DFT results

Crystal & Case & Functional & Remark & Result \\
\hline
SiH2Cl2 adsorbed on Si(100)-(2×1), with one Br on each dimer atom & coverage 0.85 per nm², intact & rev-vdW-DF2//r2SCAN+rVV10 & not checked against measurements & adsorption energy E$_{ads}$ (negative = exothermic) -0.24 eV \\
SiH$_{2}$I$_{2}$/GaN(0001) with OH and H$_{2}$O on the top-layer Ga atoms in a 3:1 ratio & non-dissociative adsorption, θ = 0.95 nm⁻² & rev-vdW-DF2//r2SCAN+rVV10 & not checked against measurements; the slab has an unscreened polarization field; the surface is metastable, as it has a lower form; at best metastable, as a reacted form is lower in r2SCAN+rVV10; a bond of the surface opens & adsorption energy E$_{ads}$ (negative = exothermic) -0.60 eV \\
hexafluorobutadiene adsorbed on bare monoclinic HfO2(001) & coverage 0.95 per nm², intact & ωB97M-V//r2SCAN+rVV10 & not checked against measurements; the surface is metastable, as it has a lower form; at best metastable, as a reacted form is lower in r2SCAN+rVV10; a bond of the surface opens & adsorption energy E$_{ads}$ (negative = exothermic) -2.50 eV \\
MeOH adsorbed on fluorinated monoclinic ZrO2(001), with 7.5 bridging F per nm² & non-dissociative adsorption, θ = 0.93 nm⁻² & rev-vdW-DF2//r2SCAN+rVV10 & not checked against measurements & adsorption energy E$_{ads}$ (negative = exothermic) -1.26 eV \\
HBr on bare (11$\bar{2}$0)-oriented 4H-SiC & non-dissociative adsorption, θ = 0.93 nm⁻² & HSE06-D3//r2SCAN+rVV10 & the same calculation in r2SCAN+rVV10 missed its lab check; at best metastable, as a reacted form is lower in r2SCAN+rVV10 & adsorption energy E$_{ads}$ (negative = exothermic) -0.72 eV \\
HfCp(NMe2)3 adsorbed on α-cristobalite SiO2(101) with 4.9 F per nm² & non-dissociative adsorption, θ = 0.61 nm⁻² & HSE06-D3//r2SCAN+rVV10 & not checked against measurements & adsorption energy E$_{ads}$ (negative = exothermic) -0.68 eV \\
SiH$_{3}$CH$_{3}$ adsorbed on the CO-precovered (3.4 nm⁻²), Co/Si-terminated CoSi(100) surface & 1.17 nm² of surface per periodic cell & r2SCAN+rVV10//rev-vdW-DF2 & the same calculation in rev-vdW-DF2 missed its lab check on clean surfaces; the slab's lower magnetic state isn't used & E$_{ads}$ (negative if bound) -1.69 eV \\
CH3COOH on the clean Ru(10$\bar{1}$0) surface & non-dissociative adsorption, θ = 1.09 nm⁻² & rev-vdW-DF2 & the same calculation in r2SCAN+rVV10 missed its lab check & adsorption energy E$_{ads}$ (negative = exothermic) -1.10 eV \\